{"formula": "MgHgZn4O6", "sg": "Cm", "xc": "DFT-PBEsol", "density [g/cm³]": 6.359, "mean distance to the nearest neighbour [Å]": 1.986, "lattice constant a [Å]": 17.22, "lattice constant b [Å]": 3.268, "lattice constant c [Å]": 5.717, "β of the conventional cell [°]": 109.0}
{"formula": "V2W2ScHf", "sg": "Imm2", "xc": "DFT-r2SCAN", "formation energy [eV per atom]": 0.04}
{"formula": "TiZrHf4N4", "sg": "Pm", "xc": "PET-MAD-S 1.6 (machine-learned potential)", "shear modulus (Hill average) [GPa]": 98.89, "Young's modulus (Hill average) [GPa]": 250.2, "highest zone-centre vibration of the computed cell [cm⁻¹]": 538.6, "energy of mixing from Hf2ZrN2 and Hf2TiN2 in the P2/m structure [meV/atom]": 10.30, "Poisson's ratio (Hill average)": 0.265, "longitudinal speed of sound in a polycrystal [km/s]": 5.279}
{"formula": "Mo3Te4Se2", "case": "two-dimensional (2D) nanosheet", "xc": "WC", "remark": "doubtful: the cell and its end members may not have kept one structure", "energy of mixing from MoTe2 and MoSe2 as such sheets [meV/atom]": 7.106}
{"formula": "Pb2SnTiO6", "sg": "P4mm", "case": "Ta substituting for Sn, 1 in 4", "xc": "DFT (LDA)", "remark": "doubtful: it includes the strain energy of another functional's geometry", "substitution energy [eV]": -4.21}
{"formula": "ZrHfS2Te2", "sg": "Pm", "case": "neutral Hf vacancy (VHf) (site 2 of 2), 24-atom cell, from the pure elements", "xc": "MACE-MPA-0 (machine-learned potential)", "remark": "doubtful: it includes the strain energy of another functional's geometry", "formation energy [eV]": 4.33}
{"formula": "P4SeS5", "sg": "Cm", "xc": "PBE+D3(BJ)", "density [g/cm³]": 3.158, "mean distance to the nearest neighbour [Å]": 2.235, "lattice constant a [Å]": 12.69, "lattice constant b [Å]": 3.417, "lattice constant c [Å]": 8.819, "β of the conventional cell [°]": 92.24}
{"formula": "ordered MoS0.5Se1.5", "sg": "P-1", "case": "neutral Se vacancy (VSe) (site 3 of 3), 24-atom cell, from the pure elements", "xc": "rev-vdW-DF2", "formation energy [eV]": 2.98}
{"formula": "NbTiSi4", "sg": "Amm2", "xc": "revPBE", "density of states within about 0.4 eV of the Fermi level [states/eV per atom]": 0.394}
{"formula": "NbW2Mo2", "sg": "Fmmm", "xc": "MACE-MPA-0 (machine-learned potential)", "lowest optical phonon at the zone centre (negative if imaginary) [cm⁻¹]": 68.74}
{"formula": "ordered Sn1.5Ge1.5N4", "sg": "R-3m", "case": "neutral Ge on the Sn site (GeSn), 28-atom cell, from the pure elements", "xc": "DFT-PBE", "remark": "doubtful: it includes the strain energy of another functional's geometry", "formation energy [eV]": -0.70}
{"formula": "Ti2ZrPb3O9", "sg": "Pmm2", "case": "neutral Ti vacancy (VTi), 30-atom cell", "xc": "PBEsol+U", "calculated widest gap near the Fermi level [eV]": 1.493, "calculated gap between filled and empty levels [eV]": 0.568}
{"formula": "MoTaC2", "sg": "P-6m2", "case": "(11-20) slab, 7.4 Å film", "xc": "DFT-PBEsol", "surface energy [J/m²]": 3.31}
{"formula": "Ga2Se3", "sg": "R-3c", "case": "(0001) slab, 8.8 Å film", "xc": "WC", "surface energy [J/m²]": -0.01}
{"formula": "V2Si3C5", "sg": "P3m1", "case": "neutral C on the Si site (C_Si) (site 3 of 3), 40-atom cell", "xc": "DFT-PBE", "density of states within about 0.4 eV of the Fermi level [states/eV per atom]": 0.395, "spin polarisation near the Fermi level [%]": 9.12, "largest spin moment on one atom [μB]": 0.193}
{"formula": "WRuO5", "sg": "Pmma", "case": "Nb incorporated on the W sublattice (NbW), 1 in 4", "xc": "RPBE", "density of states within about 0.4 eV of the Fermi level [states/eV per atom]": 0.211}
{"formula": "CrMn2O4", "sg": "C2/c", "case": "N incorporated on the O sublattice (NO) (next to 2 Cr and 2 Mn), 1 in 16", "xc": "DFT-r2SCAN", "lattice constant a [Å]": 8.313, "lattice constant b [Å]": 8.315, "lattice constant c [Å]": 5.990, "mean distance from the doped site to its 4 nearest neighbours [Å]": 1.970, "change in volume per atom [%]": -0.976}
{"formula": "Sn2ZnNa6", "sg": "C2/m", "case": "(010) slab, 5.4 Å film", "xc": "DFT (LDA)", "density of states within about 0.2 eV of the Fermi level [states/eV per atom]": 0.162}
{"formula": "MnP-type PtSi", "case": "(010) slab, 9.1 Å film", "xc": "AM05", "remark": "doubtful: the result may have an error that comes from the set-up or the analysis", "density of states within about 0.4 eV of the Fermi level [states/eV per atom]": 0.451}
{"formula": "CdCuGe", "sg": "Ima2", "case": "As substituting for Ge, 1 in 8", "xc": "DFT-PBEsol", "density of states within about 0.4 eV of the Fermi level [states/eV per atom]": 0.346}
{"formula": "ZrTiSi4", "sg": "Amm2", "case": "neutral Si vacancy (site 2 of 4), 30-atom cell", "xc": "DFT-r2SCAN", "density of states within about 0.4 eV of the Fermi level [states/eV per atom]": 0.279}
{"formula": "Ga2InSe3", "case": "two-dimensional (2D) nanosheet", "xc": "DFT-PBEsol", "remark": "doubtful", "ionization energy [eV]": 5.82}
{"formula": "VWNb2O8", "sg": "Cmm2", "case": "(010) slab, 10.2 Å film", "xc": "revPBE", "remark": "not the ground state", "work function [eV]": 3.99}
{"formula": "Föppl-structure LiO", "xc": "DFT-PBE", "mean electronic relative permittivity": 3.161, "long-wavelength refractive index (mean over directions)": 1.778, "birefringence (extraordinary less ordinary index)": 0.335}
{"formula": "Ge2CO2", "sg": "I-4m2", "xc": "PBE+D3(BJ)", "electron effective mass [electron masses]": 0.28}
{"formula": "NiRu", "sg": "R-3m", "case": "(11-20) surface, 3.9 Å film", "xc": "DFT-PBE", "surface energy [J/m²]": 2.53}
{"formula": "NiRuGeSi", "sg": "P21", "xc": "DFT-PBEsol", "formation energy [eV per atom]": -0.50}
{"formula": "zinc-blende Si0.5Ge0.5", "case": "(110) slab, 5.9 Å film, hydrogen-capped", "xc": "DFT-PBE", "remark": "doubtful: it includes the strain energy of another functional's geometry", "surface energy relative to the bulk and H2 molecules [J/m²]": 0.222}
{"formula": "V8CaSrNa4O24", "sg": "P422", "xc": "DFT-PBEsol", "energy of mixing from Na2SrV4O12 and Na2CaV4O12 in the P4/nbm structure [meV/atom]": 0.808}
{"formula": "HfGe2", "sg": "Cmcm", "case": "(001) slab, 7.5 Å film", "xc": "DFT-PBEsol", "density of states within about 0.2 eV of the Fermi level [states/eV per atom]": 0.364}
{"formula": "Cu2SrO3", "sg": "Cmmm", "case": "neutral O vacancy (VO) (6-fold site), 36-atom cell, from the pure elements", "xc": "WC", "remark": "doubtful: it includes the strain energy of another functional's geometry", "formation energy [eV]": 3.20}
{"formula": "orthorhombic OsB2", "sg": "Pmmn", "case": "(100) slab, 5.7 Å film", "xc": "DFT-PBEsol", "density of states within about 0.2 eV of the Fermi level [states/eV per atom]": 0.338}